Task: estimate the B3LYP-D4/C-PCM result for the third TS in the Si-O bond-breaking reaction between HF2⁻(aq) and the SiO2 model cluster Si(OH)F2-OSiH3 (4 further explicit waters, etchant at 1 mol/L, associative path; at this point: H transfer).
Answer: Si-O distance (bond to the leaving group) 1.865 Å and magnitude of the imaginary frequency 511 cm-1

Q: What does B3LYP-D4/C-PCM give for the second transition state of Si-O bond breaking during aqueous etching of SiO2 with H3PO4 (modeled by the Si(OH)3-OSi(OH)3 cluster) (3 further explicit waters, etchant at 1 mol/L, associative path; at this point: H transfer)?
A: The Si-O distance (bond to the leaving group) is 1.874 Å and the magnitude of the imaginary frequency is 527 cm-1.

Task: estimate the B3LYP-D4/C-PCM result for the first intermediate (IM1) of the aqueous SiF3-OSi(OSiH3)3 + H3PO4 reaction (Si–O cleavage, SiO2 cluster model) (3 further explicit waters, etchant at 1 mol/L, associative path; at this point: adduct).
Answer: Si-O distance (bond to the leaving group) 1.665 Å

Q: What does B3LYP-D4/C-PCM give for the first transition state in the aqueous cleavage of the Si-O bond of Si(OSiH3)3-OSiH3 (a cluster model of SiO2) by OH⁻ (3 further explicit waters, etchant at 1 mol/L, associative path; at this point: Si-O forms)?
A: The Si-O distance (bond to the leaving group) is 1.674 Å, the magnitude of the imaginary frequency is 157 cm-1, the Si-O distance (forming bond) is 2.434 Å and the angle between the forming bond and the bond to the leaving group is 177 degrees.

Task: estimate the B3LYP-D4/C-PCM result for the second intermediate in the aqueous cleavage of the Si-O bond of Si(OH)3-OSi(OH)3 (a cluster model of SiO2) by water (helped by H2SO4) (3 further explicit waters, etchant at 1 mol/L, its parts already together, associative path; at this point: adduct).
Answer: Si-O distance (bond to the leaving group) 1.961 Å

Q: What does B3LYP-D4/C-PCM give for the intermediate in the aqueous cleavage of the Si-O bond of Si(OSiH3)2(CH3)-OSiH3 (a cluster model of a low-k organosilicate) by H2SO4 (3 further explicit waters, etchant at 1 mol/L, its parts already together, associative path; at this point: adduct)?
A: The Si-O distance (bond to the leaving group) is 1.946 Å.

Task: estimate the B3LYP-D4/C-PCM result for the fourth intermediate in the aqueous cleavage of the Si-O bond of SiF3-OSiH3 (a cluster model of SiO2) by water (helped by F⁻) (3 further explicit waters, etchant at 1 mol/L, associative path; at this point: adduct).
Answer: Si-O distance (bond to the leaving group) 1.663 Å

Q: What does B3LYP-D4/C-PCM give for the third transition state in the aqueous cleavage of the Si-O bond of Si(OH)F2-OSiH3 (a cluster model of SiO2) by water (helped by NH4⁺) (3 further explicit waters, etchant at 1 mol/L, associative path; at this point: H transfer)?
A: The Si-O distance (bond to the leaving group) is 1.872 Å and the magnitude of the imaginary frequency is 395 cm-1.

Task: estimate the B3LYP-D4/C-PCM result for the third transition state in the aqueous cleavage of the Si-O bond of Si(OSiH3)2(NH2)-OSiH3 (a cluster model of silicon oxynitride) by H3PO4 (3 further explicit waters, etchant at 1 mol/L, associative path; at this point: 3 H transfers).
Answer: Si-O distance (bond to the leaving group) 1.714 Å and magnitude of the imaginary frequency 491 cm-1

Q: What does B3LYP-D4/C-PCM give for the first intermediate in the aqueous cleavage of the Si-O bond of Si(CH(CH3)2)(OH)2-OSiH3 (a cluster model of a low-k film or a silane's monolayer) by HF (3 further explicit waters, etchant at 1 mol/L, associative path; at this point: adduct)?
A: The Si-O distance (bond to the leaving group) is 1.815 Å, the Si-F distance (new bond) is 1.778 Å and the angle between the new bond and the bond to the leaving group is 172 degrees.

Task: estimate the B3LYP-D4/C-PCM result for the first intermediate in the aqueous cleavage of the Si-O bond of Si(OH)3-OAl(OH)2(H2O) (a cluster model of a silicate of Al) by water (3 further explicit waters, in pure water, associative path; at this point: adduct).
Answer: Si-O distance (bond to the leaving group) 1.786 Å

Q: What does B3LYP-D4/C-PCM give for the second transition state in the aqueous cleavage of the Si-O bond of Si(OH)-O at a corner of the cube Si8O12, whose other corners bear H (a cluster model of SiO2) by F⁻ (3 further explicit waters, etchant at 1 mol/L, associative path; at this point: Si-O breaks)?
A: The Si-O distance (bond to the leaving group) is 2.352 Å and the magnitude of the imaginary frequency is 180 cm-1.

Task: estimate the B3LYP-D4/C-PCM result for the second transition state in the aqueous cleavage of the Si-O bond of SiF3-OSi(OH)2F (a cluster model of SiO2) by acid hydrolysis with H3O⁺ (3 further explicit waters, etchant at 1 mol/L, associative path; at this point: 2 H transfers).
Answer: Si-O distance (bond to the leaving group) 1.636 Å and magnitude of the imaginary frequency 352 cm-1

Q: What does B3LYP-D4/C-PCM give for the fifth transition state in the aqueous cleavage of the Si-O bond of SiF3-OSi(OH)3 (a cluster model of SiO2) by F⁻ with NH4⁺ (3 further explicit waters, etchant at 1 mol/L, its parts already together, associative path; at this point: Si-O breaks)?
A: The Si-O distance (bond to the leaving group) is 2.654 Å and the magnitude of the imaginary frequency is 36 cm-1.

Q: What does B3LYP-D4/C-PCM give for the second activated complex formed as water breaks the Si–O bond of Si(OSiH3)(OH)2-OSiH3 (a cluster mimicking SiO2) with the help of H2SO4 in an aqueous medium (3 further explicit waters, etchant at 1 mol/L, its parts already together, associative path; at this point: 2 H transfers)?
A: The Si-O distance (bond to the leaving group) is 1.888 Å and the magnitude of the imaginary frequency is 621 cm-1.

Q: What does B3LYP-D4/C-PCM give for the first intermediate in the aqueous cleavage of the Si-O bond of SiF3-OSi(NH2)3 (a cluster model of silicon oxynitride) by acid hydrolysis with H3O⁺ (3 further explicit waters, etchant at 1 mol/L, associative path; at this point: adduct)?
A: The Si-O distance (bond to the leaving group) is 1.634 Å.

Task: estimate the B3LYP-D4/C-PCM result for the intermediate formed during Si–O scission of Si(OH)3-OSiH3 (SiO2 model cluster) by OH⁻ in water (3 further explicit waters, etchant at 1 mol/L, associative path; at this point: adduct).
Answer: Si-O distance (bond to the leaving group) 1.771 Å

Task: estimate the B3LYP-D4/C-PCM result for the intermediate in the aqueous cleavage of the Si-O bond of Si(OSiH3)2(CH3)-OSiH3 (a cluster model of a low-k organosilicate) by water (helped by NH3) (3 further explicit waters, etchant at 1 mol/L, associative path; at this point: adduct).
Answer: Si-O distance (bond to the leaving group) 1.821 Å

Task: estimate the ωB97X-D3(BJ) result for the reactant complex of the gas-phase reaction CH3C(O)OH + Si(OH)3(Si(OH)3) → SiH(OH)3 + Si(OH)3(OC(O)(CH3)) (singlet; second reactant: a molecular model of an oxygen vacancy, which is an Si-Si bond; surface modeled: silica).
Answer: Si-O distance (bond that the reaction forms) 3.05 Å and Si-O Mayer bond order (bond that the reaction forms) 0.03

Task: estimate the B3LYP-D4/C-PCM result for the second transition state in the aqueous cleavage of the Si-O bond of Si(OH)3-OSO2OH (a cluster model of SiO2 in sulfuric acid) by water (helped by H3PO4) (3 further explicit waters, etchant at 1 mol/L, associative path; at this point: Si-O breaks and H transfer).
Answer: Si-O distance (bond to the leaving group) 1.950 Å and magnitude of the imaginary frequency 442 cm-1

Task: estimate the B3LYP-D4/C-PCM result for the second activated complex formed as water breaks the Si–O bond of Si(OH)3-OSiF3 (a cluster mimicking SiO2) with the help of H3PO4 in an aqueous medium (3 further explicit waters, etchant at 1 mol/L, associative path; at this point: H transfer).
Answer: Si-O distance (bond to the leaving group) 1.780 Å and magnitude of the imaginary frequency 311 cm-1

Q: What does B3LYP-D4/C-PCM give for the first intermediate in the aqueous cleavage of the Si-O bond of Si(OH)2-O in the ring Si(OH)2O(SiH2O)3 (a cluster model of SiO2) by H3PO4 (3 further explicit waters, etchant at 1 mol/L, associative path; at this point: adduct)?
A: The Si-O distance (bond to the leaving group) is 1.689 Å.

Q: What does B3LYP-D4/C-PCM give for the first transition state in the aqueous cleavage of the Si-O bond of SiH-O at a corner of the cage Si4O6, whose other corners bear H (a cluster model of hydrogen silsesquioxane) by water (helped by H3PO4) (3 further explicit waters, etchant at 1 mol/L, associative path; at this point: Si-O forms)?
A: The Si-O distance (bond to the leaving group) is 1.680 Å, the magnitude of the imaginary frequency is 72 cm-1, the Si-O distance (forming bond) is 2.274 Å and the angle between the forming bond and the bond to the leaving group is 85 degrees.

Task: estimate the B3LYP-D4/C-PCM result for the second intermediate in the aqueous cleavage of the Si-O bond of Si(OSiH3)2Cl-OSiH3 (a cluster model of SiO2) by water (helped by H3PO4) (3 further explicit waters, etchant at 1 mol/L, associative path; at this point: adduct).
Answer: Si-O distance (bond to the leaving group) 1.741 Å